| crystal | case | theory | remark | energy cost of removal at the easiest site found, with any ligands abstracted from the surface [eV] |
|---|---|---|---|---|
| α-quartz SiO2(10-10) with 7.6 vicinal silanols per nm², after adsorbing 0.8 HF per nm² | removal of one surface atom as H2O(g), 1.31 nm² supercell | RPBE//r2SCAN+rVV10 | not checked against measurements; an upper bound | 0.25 |
| initially unpassivated ruthenium (0001) surface with iodine adsorbed to an areal density of 11.9 atoms/nm² | removal of one surface atom as RuI3(g), 0.76 nm² supercell | RPBE//r2SCAN+rVV10 | not checked against measurements; a rebuilt layer, which a real surface needn't reach; an upper bound | 0.34 |
| initially bare Si(111)-(2×2) adatom–rest-atom surface after adsorption of 5.9 HBr per nm² | removal of one surface atom as SiHBr2(g), 1.53 nm² supercell | RPBE//r2SCAN+rVV10 | not checked against measurements; a rebuilt layer, which a real surface needn't reach; an upper bound | 1.92 |
| rearranged form of hydroxylated tetragonal SrTiO3(001), SrO-ended, with OH that bridge two Sr and lattice OH, after replacing 6.6 OH per nm² by F | removal of one surface atom as TiF4(g), 1.21 nm² cell | r2SCAN+rVV10 | not checked against measurements; an upper bound | 8.74 |